DFT results

Within r²SCAN with HSE06 band edges, antisite Si on the In sublattice (Si_In) in thortveitite-type In₂Si₂O₇ (remark: further charges may be stable) is found to have a (+/0) thermodynamic transition level above the valence band edge of 4.13 eV and a (+/0) thermodynamic transition level below the conduction band edge of 0.58 eV. Ni hopping between interstitial positions in α-quartz GeO₂ (q = +1, unpaired electrons: 1) was studied in r2SCAN meta-GGA (remark: this method missed its lab check), where its migration barrier along [0 0 1] equals 0.35 eV. Within r2SCAN meta-GGA, a (100)-oriented surface of fluorite EuF₂ (a half-occupied layer of Eu termination above 2 F) is found to have a displacement of surface europium atoms away from the middle of the slab of -0.28 Å. Within r²SCAN+rVV10, a (001)-oriented surface of triclinic ZnIn₂Te₃Se [P1, no. 1] (a half-occupied layer of In termination above Te, from the bulk band edges) is found to have a conduction band minimum below the vacuum level of 4.1 eV. A missing La atom (V_La) in monoclinic La₂GaN₃ [C2/c, no. 15] (site 8f at 0.24 0.21 0.85, in equilibrium with the phases into which the crystal would decompose) was studied in r²SCAN with HSE06 band edges, where its ΔHf (EF = E_VBM + Eg/2) equals 3.79 eV. A Mn substitutional on Te (Mn_Te) in orthorhombic Te₂SeO₇ [Pmn2₁, no. 31] (in equilibrium with the phases into which the crystal would decompose) was studied in r²SCAN+rVV10 with HSE06 band edges (remark: further charges may be stable), where its ΔHf (EF = E_VBM + Eg/2) equals 1.21 eV. Within r²SCAN+U, a (010)-oriented surface of triclinic VOF₂ [P1, no. 1] (2 O termination above VF, from the bulk band edges) is found to have an ionization energy of 7.8 eV. A (102)-oriented surface of triclinic ordered Hf₀.₂₅Zr₀.₇₅O₂ [P1̄, no. 2] (4 O termination above 2 O) was studied in r2SCAN meta-GGA, where its surface energy σ equals 1.5 J/m2. A (111)-oriented surface of cubic YPt₂ [Fd3̄m, no. 227] (a half-occupied layer of Pt termination above Y) was studied in r2SCAN meta-GGA, where its mean tensile surface stress (τ11 + τ22)/2 equals 1.8 N/m. A K substitutional on Ba (K_Ba) in triclinic Ba₂YAlSe₅ [P1̄, no. 2] (site 2i at 0.13 0.48 0.29) was studied in r²SCAN+rVV10 with HSE06 band edges (remark: further charges may be stable), where its luminescence band width at 300 K for capture of an electron by the defect with charge 0 equals 0.43 eV. A (001)-oriented surface of tetragonal Ti₄NiIr₃ [I4/mmm, no. 139] (a half-occupied layer of Ir termination above 2 Ti, NiIr, 2 Ti, 2 Ir and 2 Ti) was studied in r2SCAN meta-GGA, where its site-projected magnetic moment of the outermost Ni atoms equals 0.00 μB. Within r2SCAN meta-GGA, a (001)-oriented surface of triclinic SrGa₂(P₂O₇)₂ [P1̄, no. 2] (a half-occupied layer of SrGa termination above O) is found to have a computed energy gap at the surface of 4.42 eV. A neutral missing Zn atom (V_Zn) in spinel ZnMn₂O₄ (Zn-rich) was studied in r²SCAN+U, where its E_form equals 3.8 eV. Within r2SCAN meta-GGA, a substitutionally disordered alloy of CdₓMg₁₋ₓSiAs₂ (x = 0.5) [I4̄2d, no. 122] is found to have an alloy mixing energy E_mix of -0.6 meV atom⁻¹, a regular solution parameter Ω of -0.010 eV per shared site, a density of 4.32 g/cm3 and a relative excess volume V^E/V_Vegard of 0.0 %. Within r²SCAN+U, triclinic Zr₂MoO₆ [P1̄, no. 2] is found to have an E_f of -3.2 eV/atom. A (010)-oriented surface of orthorhombic BaSi₂ (Si termination above Ba₂Si₂) was studied in r2SCAN meta-GGA, where its displacement of surface silicon atoms away from the middle of the slab equals -0.01 Å.